When an O vacancy with added NH near the interface of monoclinic HfO$_{2}$(001) on amorphous SiO$_{2}$ (defect depth 0.2 Å from interface 1, host m-HfO$_{2}$) is calculated with DFT (r2SCAN) (remark: one site in one model; shallow levels aren't counted), the lowest-formation-energy charge state at the VBM of monoclinic HfO$_{2}$ is 1 e and the stable charge with the Fermi level at the CBM of monoclinic HfO$_{2}$ is 0.00 e.